Simulation summary

Q: What does r²SCAN give for W at the Al position in wurtzite AlN [P6_3mc] (overall spin moment 1 μB when the defect charge is +2, 2 μB when it is +1) (remark: such values missed their lab check)?
A: The energy released on relaxing charge state +2 from the equilibrium geometry of charge state +1 to its own is 0.74 eV, the Huang-Rhys parameter for charge state +2, from the relaxed geometry of charge state +1 is 13, the energy of the effective phonon mode at charge +2, 1D configuration coordinate for the +2/+1 transition is 49 meV, the energy released on relaxing charge state +1 from the equilibrium geometry of charge state +2 to its own is 0.75 eV, the Huang-Rhys parameter for charge state +1, from the relaxed geometry of charge state +2 is 13 and the energy of the effective phonon mode at charge +1, 1D configuration coordinate for the +2/+1 transition is 48 meV.

Task: estimate the r²SCAN on r²SCAN+rVV10 geometries result for the reaction Al-O + H2 → Al-H + H-O of one molecule with one Al-O bond in amorphous Zr2Al2O7 (at one 1.86 Å bond picked for a low transition state, with the attacked Al bonded to 5 O, and the leaving O to 2 Al and 2 Zr at angles of 90°, 132° and 140° to the bond) (remark: barely checked against measurements; a learned potential made the glass; probably about 0.2 eV too low, to judge by coupled cluster on molecules; the search is unsure in glasses with a metal).
Answer: relative TS energy ΔETS (w.r.t. the gas-phase reactant and guest-free glass) 1.38 eV and ETS − E(lowest state of the molecule beside the bond) 0.33 eV

Task: estimate the r²SCAN result for an O atom (bonded to 1 In and 2 Ga; 3.34 Å from the defect) at interstitial H (charge +1; as a hydroxyl; nearest metals Ga at 2.4 Å, Ga at 2.7 Å, Ga at 2.7 Å, Ga at 3.4 Å and In at 3.5 Å) in amorphous InGaZnO_x (In/Ga/Zn molar ratio 2/3/1) (remark: such values missed their lab check; a learned potential made the glass).
Answer: NQCC C_Q for ¹⁷O 5.99 MHz and quadrupole asymmetry parameter η 0.29

Task: estimate the r²SCAN+rVV10//rev-vdW-DF2 result for CH3CH2CH adsorbed on Al/Cu-terminated θ-CuAl2(101) (remark: the same calculation in rev-vdW-DF2 missed its lab check).
Answer: reaction energy of formation from gaseous CH4 and gaseous H2 2.46 eV